Calculated properties

BaGaGe in P63/mmc, Ca(Ba) center (site 2 of 2), 1 of 12 replaced / PBEsol / substitutional energy 0.27 eV
Nb2Sn3S10 in C2/m, 2D form, 1 monolayer / TASK (remark: doubtful: differences from other cells or methods may come from unequal k-meshes, smearings or other settings) / calculated energy gap 0.27 eV
AcBr2I in Cmcm, (110) surface plane, slab thickness = 8.9 Å / HSE06 / calculated lowest direct bandgap 3.947 eV
YAl in Cmcm, (001) surface plane, slab thickness = 6.6 Å / MACE-MPA-0 (machine-learned potential) / surface energy 1.14 J/m^2
FrMnBr3 in P63/mmc / MS1 (remark: not the ground state) / largest on-site spin moment 4.499 μ_B
Rh2CoAl3 in P4/mmm, neutral Al vacancy (14-fold site), 24-atom cell, from the pure elements / r2SCAN / formation enthalpy 3.37 eV
In4Ga2P5As in Cm, v(P) (q = 0) center (site 5 of 5), 36-atom host supercell, chemical potentials taken from the elemental phases / MACE-MPA-0+D3(BJ) (machine-learned potential) / formation enthalpy 2.20 eV
SrInClBr2 in P21/m, neutral Cl vacancy, 30-atom cell, from the pure elements / r2SCAN (remark: doubtful: a label or description may not fit the structure that was computed) / formation enthalpy 3.37 eV
Ba3Sc2BiO9 in P-3m1, Sr(Ba) center (site 2 of 2), 1 of 6 replaced / PBEsol / density of states N(E) averaged over approximately EF ± 0.4 eV 0.629 states/eV per atom
Li3Hg2In3Se6S2 in P1 / SevenNet-0 (machine-learned potential) / average volume per atom 27.0 Å³/atom
In2Ga3As4Sb in Imm2 / PBEsol / average volume per atom 26.0 Å³/atom
enargite-type Cu3SbS4, Be(Cu) center (site 2 of 2), 1 of 12 replaced / r2SCAN / density of states N(E) averaged over approximately EF ± 0.4 eV 0.356 states/eV per atom
ordered SnSe0.25S0.75 in P1 / rev-vdW-DF2 / ΔEf -0.56 eV/atom
Ni2AuAgSn4 in C2/m, (010) surface plane, slab thickness = 8.2 Å / PBEsol / surface energy 1.11 J/m^2
Co2Al3 in I4/mmm, v(Al) (q = 0) center (next to 9 Al and 5 Co), 25 atoms per supercell / PBEsol+DMFT / maximum dynamically screened moment of a d shell in the paramagnetic state 0.276 μ_B / max. instantaneous d moment 1.349 μ_B
Nb6VPt in I4/mmm, neutral V-on-Nb antisite (next to 12 Nb, 1 Pt and 1 V), 32-atom cell, from the pure elements / PBEsol / formation enthalpy 0.12 eV
Sc2ZrNiAu2Al3, thin film exposing the (010) face, ~12 Å thick ({10-10} of the parent hexagonal lattice), outermost Au replaced by Hg / PBEsol / density of states N(E) averaged over approximately EF ± 0.2 eV 0.653 states/eV per atom
MnFe in P-6m2 / PBEsol+DMFT / maximum dynamically screened moment of a d shell in the paramagnetic state 0.354 μ_B / max. instantaneous d moment 2.054 μ_B / mass enhancement factor 1.485
YCo3Ga2 in P6/mmm, neutral Y vacancy (18-fold site), 36-atom cell / r2SCAN / density of states N(E) averaged over approximately EF ± 0.4 eV 0.672 states/eV per atom / spin polarisation near the Fermi level -37.76 % / largest on-site spin moment 1.756 μ_B
MgLaAgIn in F-43m, (110) surface, 12.9 Å film / r2SCAN+SOC / surface energy 0.85 J/m^2
SrCaNI in R3m, Sr(Ca) (q = 0) center, 28-atom host supercell, chemical potentials taken from the elemental phases / SOGGA (remark: doubtful: it includes the strain energy of another functional's geometry) / formation enthalpy 0.09 eV
Nb10Si7 in P-31m, v(Si) (q = 0) center (6-fold site), 34 atoms per supercell / r2SCAN / average outward relaxation of the first-neighbor shell around the defect -0.111 Å / maximum host-atom displacement Δr_max 0.114 Å
Nb4W2Mo3 in P-3m1, Sc(Nb) center (14-fold site), 1 of 16 replaced / BLYP (remark: doubtful: the average over energy may be far from the value at the Fermi level itself, and can even change the other way) / density of states N(E) averaged over approximately EF ± 0.4 eV 0.657 states/eV per atom
SrPdGa2 in R-3m, (11-20) surface plane, slab thickness = 10.8 Å / PBEsol / average nearest-neighbor distance ⟨dNN⟩ 2.692 Å / height difference between the highest and lowest nuclei in the film 8.874 Å / shortest interatomic distance d_min 2.487 Å